Calculated properties

compound	case	method	remark	result
SiO₂(101) (α-cristobalite, 4.9 single silanols/nm²)	band of the O-H stretch of hydrogen-bonded OH bonded to Si (one mode per cell) at the reacting site after the step O-H* + Hf(MeCp)2Me(OMe) → O-Hf(MeCp)2Me* + MeOH, cell area 1.6 nm²	PBEsol	not checked against measurements; the product may have lower forms; rough, from few k-points	in-plane IR intensity per cell (x + y) 1500 km/mol
pristine Ru(0001) slab	band of the umbrella of CH3 bonded to C (2 modes per cell) at the reacting site after the step ZnEt* → Zn* + Et* (earlier: ZnEt2 dissociates at its bond to Et), cell area 1.0 nm²	r2SCAN+rVV10	not checked against measurements; the product may have lower forms	I_IR per cell (E ⊥ surface) 0.6 km/mol
Si(001)-(2×1) slab with the remaining surface sites passivated by hydrogen	band of the Ge-H stretch of GeH2 bonded to two Si (the higher in wavenumber of 2 such; one mode per cell) at the reacting site before the step Cl* + H* → HCl(g) (with one atom from each of two neighbouring top atoms that aren't dimerised (SiH-Cl and GeH-H); each site atom also has an outer H), cell area 2.4 nm²	rev-vdW-DF2	not checked against measurements	I_IR per cell (E ⊥ surface) 4.3 km/mol
NH₂/NH-terminated amorphous Si₃N₄ (4.3 NH₂/nm², 4.3 NH/nm²)	band of the scissor of NH2 bonded to Si (4 modes per cell) at the reacting site after the step N-H* + SiMe3(NMe2) → N-SiMe3* + HNMe2, cell area 1.2 nm²	rev-vdW-DF2	not checked against measurements; one small patch, and a learned potential made the glass; the product may have lower forms	I_IR per cell (E ⊥ surface) 60 km/mol